First-principles data

[DFT-r2SCAN] GaPO2S2 in P1: formation energy = -1.37 eV per atom
[MACE-MPA-0 (machine-learned potential)] CdSiGeO5 in C2/c (remark: doubtful: the cell is unstable against strain in DFT): shear modulus (Hill average) = 58.56 GPa, Young's modulus (Hill average) = 154.1 GPa, Poisson's ratio (Hill average) = 0.316, longitudinal speed of sound in a polycrystal = 6.275 km/s, transverse speed of sound in a polycrystal = 3.257 km/s, elastic Debye temperature = 487.6 K